Simulation summary

1. Sc2HfSnC (space group No. 123): r2SCAN cell volume per atom 18 Å³/atom
2. BaMg (space group No. 63): LDA cell volume per atom 37 Å³/atom